When atomic O overlayer on the Al-Co co-terminated (110) face of CoAl (supercell area of 0.91 nm²) is calculated with rev-vdW-DF2 (remark: not checked against measurements; the surface itself rearranges; the program warned about an electronic state), the mean formation energy per adsorbate (13.2 per nm², against O2(g)) is -3.27 eV.
We ran HSE on an interstitial N2 molecule in amorphous In-Ga oxide (In:Ga = 1:5) (at a site beside a void where it rests at charge 0 as an N2 molecule, with N bonded to no metal, and N bonded to no metal, Fermi level at the conduction band minimum, against N2 gas) (remark: a learned potential made the glass; not checked against measurements; without dispersion; one site in one model) and found that its formation energy (charge 0) is 0.84 eV.